Simulation summary

According to r²SCAN+rVV10, the reaction Ge2H6(g) → GeH3* + GeH3* (dissociative adsorption; the two halves go to facing atoms of two dimer rows) at whichever two nearby dimer atoms give the lowest path (bare Ge and bare Ge) on (001)-oriented silicon substrate with a clean 2×1 germanium cap three atomic layers thick (2.36 nm² cell) has a Ge-Ge distance at the transition state (a bond that the reaction forms, shorter of two) of 2.72 Å, a Ge-Ge distance at the transition state (a bond that the reaction forms, longer of two) of 2.91 Å, a TS bond length of the Ge–Ge bond that is cleaved of 2.68 angstrom and a minimum possible magnitude of the imaginary frequency at the saddle point of 112 cm⁻¹.
According to r²SCAN+rVV10, the etch step (*Ge)2GeCl2 → the surface without it + GeCl2(g) (GeCl2 leaving; once the site has reacted with 1 Cl2) on Ge(100)-(2×1):Cl with one Cl on each dimer atom (1.28 nm² cell) (remark: includes the strain of a crowded layer) has a Ge-Ge distance at the transition state (a bond that the reaction breaks, shorter of two) of 2.92 Å, a Ge-Ge distance at the transition state (a bond that the reaction breaks, longer of two) of 3.94 Å and a lower bound on the imaginary frequency of the first-order saddle point of 17 cm⁻¹.